Simulation summary

A defect pair of a Cl atom occupying an O lattice site and an O-site vacancy in α-Al2O3 (space group R-3c) (defect charge of +1) was studied in DFT-r2SCAN (remark: such values missed their lab check, which had only other elements), where its Al 2p binding energy shift relative to defect-free bulk in the initial-state approximation (single atom 1.3 Å from the defect centre) equals 0.45 eV, its initial-state Al 2p core-level binding-energy shift relative to the perfect crystal (single atom 2.5 Å from the defect center, lower value of the 2 inequivalent sites at that distance) equals 0.44 eV, its average initial-state Al 2p core-level shift (CLS, binding-energy scale) from pristine bulk for 2 atoms in the shell 2.5 Å from the defect center, higher in value of the shell's 2 environments equals 0.54 eV, its Al 2p binding energy shift relative to defect-free bulk in the initial-state approximation (single atom 3.0 Å from the defect centre) equals 0.30 eV, its Al 2p binding energy shift relative to defect-free bulk in the initial-state approximation (single atom 3.3 Å from the defect centre) equals 0.47 eV and its Al 2p binding energy shift relative to defect-free bulk in the initial-state approximation (single atom 3.4 Å from the defect centre) equals 0.67 eV.